Computed values

[r²SCAN] AsCNTi₃ (P3̄m1): density of states within about 0.4 eV of the Fermi level = 0.360 states/eV per atom
[GGA-PBEsol] Cu₄PdY₅ (P4/mmm), neutral Pd_Cu (site 2 of 2), 40-atom host supercell: density of states within about 0.4 eV of the Fermi level = 0.717 states/eV per atom
[r²SCAN+D3(BJ)-ATM] Hf4S3Se3Te2 (Cm) (remark: doubtful): density of states within about 0.4 eV of the Fermi level = 0.148 states/eV per atom
[optB88-vdW] Pd3Tl2S2 (R-3m), Cd substituting for Tl (8-fold site), 1 in 8: density of states within about 0.4 eV of the Fermi level = 0.502 states/eV per atom
[r²SCAN-L] Li2CuRhO4 (P2/m): density of states within about 0.4 eV of the Fermi level = 0.398 states/eV per atom, spin polarisation near the Fermi level = -2.95 %, largest spin moment on one atom = 0.409 μB
[r²SCAN+SOC] Cd₃S₄Sn (P4/mmm), Sb_S (next to 5 Cd and 1 Sn), on 1 of 16 sublattice sites: density of states within about 0.4 eV of the Fermi level = 0.123 states/eV per atom
[LDA] CsCl-type RuV: density of states within about 0.4 eV of the Fermi level = 1.626 states/eV per atom
[GGA-PBEsol] Sn2Ge3 (C2/m), neutral Ge vacancy (site 3 of 3), 30-atom cell: density of states within about 0.4 eV of the Fermi level = 0.256 states/eV per atom